Calculated properties

ordered BeGe0.5Si0.5N2 (space group I-4) | HSE | computed smallest direct band-gap energy E_g,dir: 4.83 eV | computed band gap with SOC: 4.70 eV
Sc4ZrN5 (space group Immm) | r²SCAN | volume per atom: 11.5 A^3/atom
BaCu2Se3 (space group Cmcm) | r2SCAN+rVV10 | ΔH_f: -0.85 eV atom⁻¹
Na2ZnGeO4 (space group Pc) | the study of doping limits (r2SCAN, against HSE06's band edges) | n-type pinning energy below the CBM: -0.185 eV | p-type doping limit above the VBM: 1.56 eV
CsCl-type HoCd, (210) slab | r²SCAN | surface energy γ: 1.26 J/m2
YZrSn (space group I4/mmm) | GGA-PBEsol | surface energy for the energetically favored orientation and termination: 0.85 J/m2 | work function Φ for the most stable facet and termination: 3.01 eV
antifluorite Rb2Te | r²SCAN | B_0: 12 GPa
NiPtF6 (space group R-3), (01-12) surface | r2SCAN+rVV10 | surface energy γ: 0.67 J/m2